First-principles data

r²SCAN+rVV10 predicts that Ge(110), with one H on each top Ge atom, after replacing 0.7 H per nm² by Cl (1.36 nm² cell) (remark: from a provisional projection) has a mean ICOHP of the intact Ge–Ge back bonds before modification, for surface Ge bonded to 1 Cl of the added atoms of -5.32 eV and a final-state average ICOHP of the unbroken back bonds to Ge of surface Ge atoms having 1 added Cl neighbours of -5.32 eV.